Calculations on a neutral sulfur-site vacancy (VS) in Zn5Te4S in I-4, #82 (S-rich) with r2SCAN+rVV10 yield a formation energy E_f of 3.94 eV.